Relaxed structures from a DFT study of NO adsorbed on fluorinated anatase TiO2(101), with 5.2 terminal F and 5.2 bridging F per nm²

They can include metastable forms and reference structures, such as a clean host or a free molecule. Learned potentials proposed many of the starting structures, and made any amorphous part.

A slab (F24NO85Ti48, net moment 1 μB), relaxed in r2SCAN+rVV10 with the first 42 atoms held:
158
Lattice="11.3252 0 0 0 10.2475 0 0 0 32" pbc="T T F"
F 3.767 3.546 5.002
F 7.538 3.544 5.002
F 11.314 3.545 5
F 1.879 8.669 5.002
F 5.65 8.667 5.001
F 9.429 8.669 5.001
F 3.764 1.224 6.089
F 7.542 1.224 6.09
F 11.317 1.224 6.089
F 1.877 6.347 6.089
F 5.652 6.347 6.089
F 9.429 6.348 6.089
Ti 3.766 3.128 6.697
Ti 7.542 3.128 6.697
Ti 11.317 3.127 6.695
Ti 1.878 8.25 6.697
Ti 5.652 8.25 6.696
Ti 9.428 8.251 6.696
O 1.878 3.411 6.979
O 5.653 3.412 6.982
O 9.428 3.411 6.98
O 3.765 8.535 6.982
O 7.541 8.535 6.98
O 11.316 8.536 6.98
O 3.765 4.921 7.495
O 7.541 4.921 7.494
O 11.316 4.92 7.494
O 1.878 10.044 7.495
O 5.653 10.044 7.493
O 9.428 10.045 7.494
Ti 3.766 0.142 7.724
Ti 7.541 0.141 7.724
Ti 11.317 0.142 7.724
Ti 1.879 5.265 7.725
Ti 5.654 5.265 7.725
Ti 9.43 5.266 7.725
O 3.767 1.957 8.402
O 7.542 1.957 8.403
O 11.316 1.958 8.403
O 1.879 7.081 8.402
O 5.655 7.081 8.403
O 9.43 7.081 8.403
O 1.878 4.925 9.569
O 5.654 4.925 9.569
O 9.429 4.925 9.569
O 3.766 10.048 9.57
O 7.54 10.048 9.57
O 11.316 10.048 9.57
Ti 3.767 1.677 10.265
Ti 7.542 1.676 10.265
Ti 11.316 1.677 10.265
Ti 1.878 6.802 10.265
Ti 5.654 6.802 10.265
Ti 9.429 6.801 10.266
O 1.879 2.021 10.466
O 5.654 2.021 10.466
O 9.429 2.021 10.467
O 3.766 7.146 10.466
O 7.542 7.146 10.466
O 11.316 7.146 10.466
O 3.766 3.508 11.03
O 7.541 3.508 11.031
O 11.316 3.507 11.031
O 1.879 8.632 11.033
O 5.654 8.632 11.033
O 9.429 8.632 11.033
Ti 1.879 3.855 11.216
Ti 5.654 3.856 11.217
Ti 9.429 3.856 11.219
Ti 3.767 8.981 11.218
Ti 7.542 8.981 11.22
Ti 11.316 8.981 11.22
O 3.767 0.59 11.91
O 7.542 0.59 11.91
O 11.316 0.59 11.909
O 1.878 5.713 11.906
O 5.654 5.713 11.907
O 9.429 5.714 11.908
O 1.88 3.555 13.097
O 5.653 3.556 13.098
O 9.429 3.556 13.1
O 3.766 8.68 13.101
O 7.542 8.68 13.101
O 11.316 8.68 13.101
Ti 3.767 0.287 13.776
Ti 7.542 0.286 13.775
Ti 11.315 0.287 13.775
Ti 1.878 5.415 13.77
Ti 5.654 5.414 13.772
Ti 9.429 5.412 13.774
O 1.879 0.639 13.976
O 5.654 0.638 13.977
O 9.429 0.637 13.978
O 3.766 5.764 13.973
O 7.541 5.764 13.973
O 11.316 5.764 13.974
O 7.542 2.122 14.546
O 11.316 2.122 14.546
O 1.878 7.245 14.549
O 5.654 7.245 14.549
O 9.429 7.246 14.549
O 3.767 2.122 14.55
Ti 1.878 2.463 14.737
Ti 5.655 2.464 14.739
Ti 9.429 2.463 14.744
Ti 3.766 7.587 14.742
Ti 7.542 7.586 14.746
Ti 11.316 7.587 14.746
O 1.877 4.351 15.427
O 5.656 4.351 15.43
O 9.427 4.351 15.434
O 3.765 9.472 15.437
O 7.54 9.473 15.437
O 11.32 9.474 15.437
O 1.875 2.197 16.616
O 5.66 2.197 16.617
O 9.428 2.195 16.617
O 3.767 7.315 16.617
O 7.543 7.316 16.619
O 11.314 7.317 16.619
Ti 1.874 4.045 17.252
Ti 5.656 4.04 17.255
Ti 9.428 4.033 17.261
Ti 3.768 9.157 17.264
Ti 7.544 9.154 17.263
Ti 11.314 9.154 17.264
O 3.766 4.376 17.501
O 7.541 4.372 17.514
O 11.314 4.374 17.509
O 1.878 9.491 17.524
O 5.654 9.49 17.521
O 9.429 9.492 17.517
O 3.767 0.76 18.018
O 7.541 0.757 18.039
O 11.317 0.757 18.039
O 1.879 5.885 18.032
O 5.653 5.883 18.037
O 9.428 5.88 18.049
Ti 1.877 1.044 18.297
Ti 5.655 1.042 18.307
Ti 9.428 1.04 18.324
Ti 3.766 6.165 18.307
Ti 7.542 6.163 18.328
Ti 11.313 6.163 18.326
F 9.431 2.943 18.915
F 1.885 2.963 18.908
F 5.637 2.954 18.913
F 3.767 8.057 18.92
F 7.544 8.063 18.919
F 11.313 8.062 18.92
F 9.43 0.624 20.024
F 1.91 0.684 20.02
F 5.631 0.652 20.018
F 0.012 5.73 20.024
F 3.76 5.704 20.014
F 7.526 5.735 20.026
O 3.786 2.857 21.189
N 2.985 3.535 21.576

A slab (F24NO85Ti48, net moment 1 μB), relaxed in r2SCAN+rVV10 with the first 42 atoms held:
158
Lattice="11.3252 0 0 0 10.2475 0 0 0 32" pbc="T T F"
F 3.767 3.546 5.002
F 7.538 3.544 5.002
F 11.314 3.545 5
F 1.879 8.669 5.002
F 5.65 8.667 5.001
F 9.429 8.669 5.001
F 3.764 1.224 6.089
F 7.542 1.224 6.09
F 11.317 1.224 6.089
F 1.877 6.347 6.089
F 5.652 6.347 6.089
F 9.429 6.348 6.089
Ti 3.766 3.128 6.697
Ti 7.542 3.128 6.697
Ti 11.317 3.127 6.695
Ti 1.878 8.25 6.697
Ti 5.652 8.25 6.696
Ti 9.428 8.251 6.696
O 1.878 3.411 6.979
O 5.653 3.412 6.982
O 9.428 3.411 6.98
O 3.765 8.535 6.982
O 7.541 8.535 6.98
O 11.316 8.536 6.98
O 3.765 4.921 7.495
O 7.541 4.921 7.494
O 11.316 4.92 7.494
O 1.878 10.044 7.495
O 5.653 10.044 7.493
O 9.428 10.045 7.494
Ti 3.766 0.142 7.724
Ti 7.541 0.141 7.724
Ti 11.317 0.142 7.724
Ti 1.879 5.265 7.725
Ti 5.654 5.265 7.725
Ti 9.43 5.266 7.725
O 3.767 1.957 8.402
O 7.542 1.957 8.403
O 11.316 1.958 8.403
O 1.879 7.081 8.402
O 5.655 7.081 8.403
O 9.43 7.081 8.403
O 1.878 4.925 9.569
O 5.653 4.925 9.569
O 9.429 4.925 9.569
O 3.766 10.048 9.57
O 7.541 10.048 9.57
O 11.316 10.048 9.57
Ti 3.766 1.677 10.265
Ti 7.542 1.676 10.265
Ti 11.316 1.676 10.265
Ti 1.878 6.802 10.265
Ti 5.654 6.802 10.265
Ti 9.429 6.801 10.266
O 1.879 2.021 10.466
O 5.654 2.021 10.466
O 9.429 2.021 10.467
O 3.766 7.147 10.466
O 7.542 7.146 10.466
O 11.317 7.146 10.466
O 3.766 3.508 11.029
O 7.542 3.508 11.03
O 11.316 3.507 11.031
O 1.879 8.632 11.033
O 5.654 8.632 11.034
O 9.429 8.632 11.033
Ti 1.878 3.856 11.217
Ti 5.654 3.855 11.215
Ti 9.429 3.856 11.219
Ti 3.766 8.981 11.219
Ti 7.542 8.981 11.22
Ti 11.316 8.981 11.22
O 3.766 0.59 11.91
O 7.542 0.59 11.91
O 11.316 0.59 11.91
O 1.878 5.714 11.907
O 5.654 5.713 11.906
O 9.429 5.714 11.908
O 1.88 3.556 13.098
O 5.653 3.555 13.097
O 9.428 3.556 13.1
O 3.766 8.68 13.102
O 7.542 8.68 13.102
O 11.316 8.68 13.102
Ti 3.766 0.287 13.776
Ti 7.543 0.287 13.776
Ti 11.316 0.286 13.776
Ti 1.878 5.414 13.772
Ti 5.654 5.415 13.77
Ti 9.429 5.412 13.774
O 1.879 0.638 13.977
O 5.654 0.639 13.975
O 9.429 0.637 13.979
O 3.766 5.765 13.972
O 7.542 5.765 13.973
O 11.316 5.765 13.973
O 3.766 2.122 14.548
O 7.542 2.122 14.546
O 11.316 2.122 14.545
O 1.879 7.245 14.549
O 5.654 7.245 14.549
O 9.429 7.246 14.55
Ti 1.878 2.464 14.74
Ti 5.654 2.463 14.736
Ti 9.43 2.464 14.744
Ti 3.766 7.587 14.743
Ti 7.542 7.587 14.746
Ti 11.316 7.587 14.747
O 1.877 4.351 15.43
O 5.655 4.35 15.425
O 9.431 4.351 15.433
O 3.768 9.472 15.438
O 7.538 9.474 15.438
O 11.318 9.474 15.438
O 1.874 2.197 16.615
O 5.656 2.197 16.616
O 9.43 2.195 16.617
O 3.765 7.314 16.618
O 7.544 7.318 16.619
O 11.316 7.317 16.62
Ti 1.875 4.039 17.256
Ti 5.657 4.047 17.25
Ti 9.429 4.034 17.26
Ti 3.764 9.156 17.264
Ti 7.545 9.155 17.264
Ti 11.316 9.154 17.264
O 3.765 4.374 17.502
O 7.544 4.376 17.504
O 11.315 4.375 17.511
O 1.879 9.489 17.523
O 5.654 9.491 17.527
O 9.429 9.493 17.517
O 3.766 0.762 18.015
O 7.541 0.757 18.039
O 11.318 0.756 18.043
O 1.88 5.883 18.041
O 5.653 5.885 18.026
O 9.428 5.881 18.052
Ti 1.879 1.044 18.311
Ti 5.655 1.045 18.294
Ti 9.43 1.041 18.324
Ti 3.764 6.163 18.309
Ti 7.543 6.163 18.324
Ti 11.314 6.164 18.33
F 9.426 2.945 18.915
F 1.877 2.953 18.91
F 5.658 2.967 18.906
F 3.765 8.055 18.921
F 7.545 8.062 18.921
F 11.314 8.064 18.921
F 9.425 0.626 20.024
F 1.915 0.653 20.021
F 5.617 0.694 20.02
F 0.004 5.736 20.028
F 3.787 5.698 20.015
F 7.509 5.726 20.022
N 3.944 3.149 21.213
O 4.914 3.37 21.723

A slab (F24NO85Ti48, net moment 1 μB), relaxed in r2SCAN+rVV10 with the first 42 atoms held:
158
Lattice="11.3252 0 0 0 10.2475 0 0 0 32" pbc="T T F"
F 3.767 3.546 5.002
F 7.538 3.544 5.002
F 11.314 3.545 5
F 1.879 8.669 5.002
F 5.65 8.667 5.001
F 9.429 8.669 5.001
F 3.764 1.224 6.089
F 7.542 1.224 6.09
F 11.317 1.224 6.089
F 1.877 6.347 6.089
F 5.652 6.347 6.089
F 9.429 6.348 6.089
Ti 3.766 3.128 6.697
Ti 7.542 3.128 6.697
Ti 11.317 3.127 6.695
Ti 1.878 8.25 6.697
Ti 5.652 8.25 6.696
Ti 9.428 8.251 6.696
O 1.878 3.411 6.979
O 5.653 3.412 6.982
O 9.428 3.411 6.98
O 3.765 8.535 6.982
O 7.541 8.535 6.98
O 11.316 8.536 6.98
O 3.765 4.921 7.495
O 7.541 4.921 7.494
O 11.316 4.92 7.494
O 1.878 10.044 7.495
O 5.653 10.044 7.493
O 9.428 10.045 7.494
Ti 3.766 0.142 7.724
Ti 7.541 0.141 7.724
Ti 11.317 0.142 7.724
Ti 1.879 5.265 7.725
Ti 5.654 5.265 7.725
Ti 9.43 5.266 7.725
O 3.767 1.957 8.402
O 7.542 1.957 8.403
O 11.316 1.958 8.403
O 1.879 7.081 8.402
O 5.655 7.081 8.403
O 9.43 7.081 8.403
O 1.878 4.925 9.569
O 5.653 4.924 9.569
O 9.429 4.924 9.569
O 3.766 10.048 9.57
O 7.54 10.048 9.57
O 11.316 10.048 9.57
Ti 3.766 1.676 10.265
Ti 7.541 1.677 10.265
Ti 11.317 1.676 10.265
Ti 1.879 6.801 10.265
Ti 5.654 6.802 10.265
Ti 9.429 6.802 10.265
O 1.879 2.021 10.466
O 5.654 2.021 10.466
O 9.429 2.021 10.466
O 3.766 7.146 10.465
O 7.542 7.146 10.466
O 11.317 7.146 10.466
O 3.766 3.508 11.031
O 7.541 3.508 11.03
O 11.316 3.507 11.031
O 1.879 8.632 11.033
O 5.654 8.632 11.033
O 9.429 8.632 11.033
Ti 1.879 3.856 11.219
Ti 5.653 3.856 11.217
Ti 9.429 3.855 11.216
Ti 3.766 8.981 11.22
Ti 7.541 8.981 11.218
Ti 11.317 8.981 11.22
O 3.766 0.59 11.909
O 7.541 0.59 11.91
O 11.317 0.59 11.909
O 1.879 5.714 11.908
O 5.654 5.713 11.907
O 9.43 5.713 11.907
O 1.878 3.556 13.1
O 5.655 3.555 13.098
O 9.428 3.555 13.097
O 3.766 8.68 13.101
O 7.541 8.68 13.101
O 11.317 8.68 13.101
Ti 3.765 0.286 13.775
Ti 7.541 0.287 13.776
Ti 11.317 0.287 13.775
Ti 1.879 5.412 13.774
Ti 5.653 5.414 13.772
Ti 9.43 5.414 13.771
O 1.879 0.637 13.978
O 5.654 0.638 13.977
O 9.429 0.639 13.975
O 3.766 5.764 13.973
O 7.542 5.764 13.973
O 11.317 5.764 13.974
O 3.766 2.122 14.545
O 11.317 2.122 14.546
O 1.879 7.246 14.549
O 5.654 7.245 14.549
O 9.429 7.245 14.548
O 7.541 2.121 14.55
Ti 1.879 2.463 14.744
Ti 5.652 2.463 14.739
Ti 9.429 2.463 14.737
Ti 3.766 7.586 14.747
Ti 7.541 7.586 14.741
Ti 11.317 7.586 14.745
O 1.881 4.35 15.434
O 5.651 4.351 15.43
O 9.431 4.35 15.427
O 3.768 9.473 15.437
O 7.543 9.472 15.437
O 11.313 9.473 15.437
O 1.879 2.194 16.617
O 5.647 2.197 16.617
O 9.433 2.197 16.617
O 3.765 7.316 16.619
O 7.541 7.314 16.617
O 11.319 7.316 16.618
Ti 1.88 4.033 17.26
Ti 5.651 4.039 17.255
Ti 9.433 4.044 17.252
Ti 3.764 9.154 17.263
Ti 7.54 9.156 17.263
Ti 11.319 9.153 17.263
O 3.766 4.371 17.515
O 7.542 4.376 17.5
O 11.318 4.373 17.509
O 1.878 9.492 17.517
O 5.653 9.489 17.52
O 9.429 9.49 17.524
O 3.766 0.756 18.038
O 7.54 0.76 18.018
O 11.316 0.757 18.039
O 1.879 5.88 18.048
O 5.655 5.883 18.036
O 9.429 5.884 18.032
Ti 1.879 1.04 18.324
Ti 5.653 1.041 18.306
Ti 9.431 1.043 18.297
Ti 3.765 6.163 18.328
Ti 7.541 6.164 18.307
Ti 11.319 6.163 18.326
F 1.877 2.943 18.915
F 5.672 2.954 18.913
F 9.42 2.962 18.909
F 3.764 8.063 18.919
F 7.541 8.057 18.919
F 11.319 8.062 18.92
F 1.878 0.623 20.023
F 5.676 0.651 20.018
F 9.398 0.682 20.019
F 3.781 5.736 20.026
F 7.548 5.701 20.013
F 11.296 5.73 20.024
O 7.529 2.855 21.202
N 8.326 3.538 21.585

A slab (F24NO85Ti48, net moment 1 μB), relaxed in r2SCAN+rVV10 with the first 42 atoms held:
158
Lattice="11.3252 0 0 0 10.2475 0 0 0 32" pbc="T T F"
F 3.767 3.546 5.002
F 7.538 3.544 5.002
F 11.314 3.545 5
F 1.879 8.669 5.002
F 5.65 8.667 5.001
F 9.429 8.669 5.001
F 3.764 1.224 6.089
F 7.542 1.224 6.09
F 11.317 1.224 6.089
F 1.877 6.347 6.089
F 5.652 6.347 6.089
F 9.429 6.348 6.089
Ti 3.766 3.128 6.697
Ti 7.542 3.128 6.697
Ti 11.317 3.127 6.695
Ti 1.878 8.25 6.697
Ti 5.652 8.25 6.696
Ti 9.428 8.251 6.696
O 1.878 3.411 6.979
O 5.653 3.412 6.982
O 9.428 3.411 6.98
O 3.765 8.535 6.982
O 7.541 8.535 6.98
O 11.316 8.536 6.98
O 3.765 4.921 7.495
O 7.541 4.921 7.494
O 11.316 4.92 7.494
O 1.878 10.044 7.495
O 5.653 10.044 7.493
O 9.428 10.045 7.494
Ti 3.766 0.142 7.724
Ti 7.541 0.141 7.724
Ti 11.317 0.142 7.724
Ti 1.879 5.265 7.725
Ti 5.654 5.265 7.725
Ti 9.43 5.266 7.725
O 3.767 1.957 8.402
O 7.542 1.957 8.403
O 11.316 1.958 8.403
O 1.879 7.081 8.402
O 5.655 7.081 8.403
O 9.43 7.081 8.403
O 1.878 4.924 9.57
O 5.654 4.924 9.57
O 9.429 4.924 9.57
O 3.766 10.049 9.569
O 7.54 10.048 9.569
O 11.316 10.049 9.569
Ti 3.767 1.678 10.264
Ti 7.541 1.677 10.265
Ti 11.316 1.678 10.264
Ti 1.878 6.801 10.265
Ti 5.654 6.8 10.265
Ti 9.428 6.8 10.266
O 1.879 2.023 10.466
O 5.654 2.023 10.466
O 9.429 2.022 10.466
O 3.766 7.145 10.465
O 7.542 7.145 10.466
O 11.316 7.145 10.466
O 3.766 3.508 11.033
O 7.541 3.508 11.033
O 11.316 3.508 11.033
O 1.879 8.632 11.029
O 5.654 8.631 11.031
O 9.429 8.631 11.031
Ti 1.879 3.857 11.219
Ti 5.654 3.857 11.22
Ti 9.429 3.857 11.22
Ti 3.767 8.979 11.215
Ti 7.541 8.981 11.219
Ti 11.316 8.98 11.217
O 3.767 0.59 11.906
O 7.542 0.59 11.908
O 11.316 0.59 11.907
O 1.879 5.714 11.91
O 5.654 5.713 11.91
O 9.429 5.713 11.91
O 1.879 3.556 13.101
O 5.654 3.556 13.102
O 9.429 3.556 13.102
O 3.765 8.679 13.097
O 7.541 8.68 13.1
O 11.317 8.679 13.098
Ti 3.767 0.291 13.771
Ti 7.542 0.288 13.774
Ti 11.316 0.29 13.772
Ti 1.878 5.412 13.776
Ti 5.655 5.411 13.776
Ti 9.428 5.41 13.776
O 1.879 0.64 13.973
O 5.654 0.64 13.974
O 9.429 0.641 13.973
O 3.766 5.763 13.976
O 7.541 5.761 13.978
O 11.316 5.762 13.977
O 3.767 2.122 14.549
O 7.541 2.122 14.549
O 11.316 2.122 14.549
O 5.654 7.246 14.546
O 9.428 7.246 14.546
O 1.878 7.245 14.55
Ti 1.879 2.463 14.741
Ti 5.655 2.463 14.746
Ti 9.428 2.463 14.746
Ti 3.767 7.587 14.737
Ti 7.542 7.587 14.744
Ti 11.315 7.588 14.74
O 1.88 4.348 15.437
O 9.43 4.349 15.437
O 5.651 4.35 15.437
O 3.768 9.475 15.427
O 7.543 9.474 15.434
O 11.314 9.475 15.43
O 1.879 2.191 16.617
O 5.656 2.193 16.619
O 9.427 2.193 16.619
O 3.77 7.321 16.617
O 7.542 7.318 16.617
O 11.31 7.321 16.617
Ti 1.877 4.033 17.263
Ti 5.657 4.03 17.264
Ti 9.426 4.03 17.263
Ti 3.77 9.168 17.252
Ti 7.542 9.157 17.26
Ti 11.313 9.163 17.255
O 3.767 4.367 17.524
O 7.541 4.368 17.517
O 11.316 4.366 17.521
O 1.879 9.501 17.5
O 5.656 9.497 17.509
O 9.429 9.495 17.515
O 3.766 0.761 18.032
O 7.542 0.757 18.049
O 11.317 0.76 18.036
O 1.878 5.884 18.018
O 5.653 5.881 18.039
O 9.429 5.881 18.039
Ti 1.878 1.041 18.306
Ti 5.656 1.039 18.326
Ti 9.428 1.04 18.328
Ti 3.768 6.168 18.297
Ti 7.542 6.164 18.324
Ti 11.315 6.165 18.306
F 1.878 2.934 18.919
F 5.657 2.938 18.92
F 9.426 2.94 18.919
F 0.009 8.078 18.913
F 3.758 8.086 18.909
F 7.539 8.067 18.916
F 1.884 0.58 20.014
F 5.633 0.606 20.024
F 9.444 0.612 20.026
F 7.54 5.747 20.024
F 0.014 5.776 20.018
F 3.735 5.807 20.02
O 1.855 7.992 21.198
N 2.656 8.679 21.568
